* Y6SbP2Se3 (C2/m, No. 12): DFT-r2SCAN electronic density of states at the Fermi level N(EF) 0.31 per eV per atom
* Rb2PbCoO4 (I-4): r²SCAN+U Co magnetic moment 2.48 Bohr magnetons, O magnetic moment 0.05 Bohr magnetons
* RePmCaN4 (P21/m, No. 11): DFT-r2SCAN ΔEf -1.04 eV/atom
* Rh3NiNb2 (Cmmm, No. 65): DFT-r2SCAN perceptual lightness L* 83, color coordinate a* 0.00, b* 0.00, CIELAB chroma C* 0.00
* NiBi2PbO6 (R3, No. 146): r²SCAN+U conduction-band effective mass parallel to the ab plane 4.5 m0, electron effective mass along c 1.4 m0
* AuMgKSe2 (Cmme, No. 67): r²SCAN+rVV10 average K Bader charge 0.84 e, average Mg Bader charge 1.65 e, average Au Bader charge -0.20 e, average Se Bader charge -1.15 e
* AuPdTi3 (I4mm, No. 107): DFT-r2SCAN (remark: metallic, and in good metals electrons carry most of the heat) ratio of bulk to shear moduli (K/G) 2.60, vl 4.87 km/s, shear wave velocity 2.45 km/s, mean sound velocity vm 2.75 km/s, θD 321 K, minimum lattice thermal conductivity 0.83 W/m-K
* Zn2AuLa (Amm2, No. 38): DFT-r2SCAN worst-axis resistivity scaling figure of merit ρ0 × λ 21.4 ×10⁻¹⁶ Ω m²
* KAg2ScCl6 (R3): r²SCAN+rVV10 effective mass of holes in the a–b plane 2.5 m0, mh* (∥ c) 1.7 m0
* AuPt4La2Ge3 (P-4m2, No. 115): DFT-r2SCAN density of states at the Fermi energy including spin-orbit interaction 0.47 per eV per atom
* Sn2Au5Ge2 (C2/m, No. 12): DFT-r2SCAN Ge 4s electron count per atom (filled states) 1.7, centroid of the occupied Ge 4s PDOS (EF = 0) -8.53 eV, Ge 4p electron count per atom (filled states) 2.8, centroid of the occupied Ge 4p PDOS (EF = 0) -3.85 eV
* Cu2Mg3Sr (P6/mmm, No. 191): DFT-r2SCAN stiffness matrix element C11 67.5 GPa, stiffness matrix element C12 25.3 GPa, stiffness matrix element C13 35.3 GPa, stiffness matrix element C33 79.6 GPa, stiffness matrix element C44 29.0 GPa
* Al2Mg4La (Cmmm, No. 65): DFT-r2SCAN stiffness matrix element C11 75.8 GPa, stiffness matrix element C12 35.9 GPa, stiffness matrix element C13 36.6 GPa, stiffness matrix element C22 72.0 GPa, stiffness matrix element C23 37.2 GPa, stiffness matrix element C33 75.0 GPa
* SnHfY (P4/nmm, No. 129): DFT-r2SCAN average Bader volume per Y atom 17.9 Å3, average Bader volume per Hf atom 21.4 Å3, average Bader volume per Sn atom 38.2 Å3
* Y4GeS3 (I4/mmm, No. 139): DFT-r2SCAN centroid of the occupied S 3p PDOS (EF = 0) -5.27 eV
* GaMgSm (P-62m, No. 189): DFT-r2SCAN Vzz at the Mg nucleus -0.43 ×10²¹ V/m², EFG asymmetry parameter η at the Mg site 0.57, magnitude of e²qQ/h at the Mg site 2.05 MHz, highest Mg NQR frequency 0.584 MHz
* Y5O10Se2Br3 (C2/m, No. 12): DFT-r2SCAN theoretical band gap 4.13 eV
* Zr5Te8 (C2/m, No. 12): r²SCAN+rVV10 average Zr Bader charge 1.61 e, average Te Bader charge -1.01 e
* Ga2Te2S (Cc, No. 9): r²SCAN+rVV10 mh* (14° from c) 0.52 m0, effective mass of holes in the plane normal to that direction 2.4 m0
* CdTcO4I (C2/m): DFT-r2SCAN average Cd Bader charge 1.24 e, average Tc Bader charge 2.62 e, average O Bader charge -0.87 e, average I Bader charge -0.40 e
* Au2Pt (I4/mmm, No. 139): DFT-r2SCAN Drude plasma frequency 7.15 eV, root-mean-square Fermi velocity 9.02 ×10⁵ m/s, bulk resistivity × electron mean free path 8.94 ×10⁻¹⁶ Ω m², smallest principal plasma frequency 6.73 eV, ωp,max 7.35 eV, product of bulk resistivity and mean free path (ρ0λ) along the optimal axis 8.05 ×10⁻¹⁶ Ω m²
* Pt3Zr3Sb4 (I-43d, No. 220): DFT-r2SCAN average Bader volume per Zr atom 14.8 Å3, average Bader volume per Pt atom 23.5 Å3, average Bader volume per Sb atom 24.0 Å3
* AlMgGe (Pnma, No. 62): DFT-r2SCAN bulk elastic modulus 67 GPa
* type-VIII clathrate Si: DFT-r2SCAN Si 3p electron count per atom (filled states) 2.8, occupied Si 3p band centre relative to the VBM -2.93 eV
* Tl2RbAsBr6 (R-3, No. 148): r²SCAN+rVV10 effective mass of holes in the a–b plane 5.1 m0, mh* (∥ c) 2.4 m0
* Pt3La3Si7 (Amm2, No. 38): DFT-r2SCAN Drude plasma frequency 3.01 eV, root-mean-square Fermi velocity 4.18 ×10⁵ m/s, bulk resistivity × electron mean free path 25.2 ×10⁻¹⁶ Ω m², smallest principal plasma frequency 1.75 eV, ωp,max 3.48 eV, product of bulk resistivity and mean free path (ρ0λ) along the optimal axis 19.3 ×10⁻¹⁶ Ω m²
* CoMnB (Pnma, No. 62): DFT-r2SCAN total magnetic moment per atom 1.51 μB/atom
* UCaLi2Te4 (P2/m, No. 10): r²SCAN+rVV10 ΔEf -1.27 eV/atom
* C7H14BiNO2S2 (P21, No. 4): r²SCAN+rVV10 conduction-band effective mass along the [101] axis 3.2 m0, effective electron mass in the b direction 4.0 m0, electron mass 2° off the [10−1] direction 11 m0
* YSc2Te4 (Cmcm): r²SCAN+rVV10 average Y Bader charge 1.84 e, average Sc Bader charge 1.62 e, average Te Bader charge -1.27 e
* RbAgMgSe2 (Cmme): r²SCAN+rVV10 stiffness matrix element C44 7.6 GPa, stiffness matrix element C55 9.9 GPa, stiffness matrix element C66 6.4 GPa
* Ca6S5 (C2/m, No. 12): r²SCAN + SOC spin splitting of the valence band 0.00 meV, valence-band linear Rashba/Dresselhaus spin-splitting coefficient 0.00 eV Å, spin-splitting energy ΔE (CB) 0.00 meV, conduction band spin splitting parameter αc 0.00 eV Å